DFT results

With PBEsol, we obtain for Cr$_3$GeP (P-42$_1$m) a lattice constant a of 5.402 Å, a lattice constant c of 4.636 Å, a density of 6.373 g/cm³ and a mean distance to the nearest neighbour of 2.272 Å. In experiments on Mn2O3 (Ia-3), a = 9.409 Å (bixbyite) and the density is 4.89 g/cm³ (α, 298 K). With PBEsol, we obtain for manganese(III) oxide (Ia-3) a lattice constant a of 9.383 Å, a density of 5.077 g/cm³, a mean distance to the nearest neighbour of 1.917 Å, a shortest distance from Mn to its first shell of neighbours of 1.910 Å and a longest distance from Mn to its first shell of neighbours of 2.225 Å. With PBE, we obtain for Sm$_2$CrB$_2$ (samarium chromium boride) (P4$_2$/mnm) a lattice constant a of 5.829 Å and a lattice constant c of 10.39 Å. Calculations on KLaNiO$_3$ (potassium lanthanum nickel oxide) (C2/m) with PBE+U yield a lattice constant a of 13.41 Å, a lattice constant b of 3.934 Å, a lattice constant c of 7.499 Å and a β of the conventional cell of 105.6 °.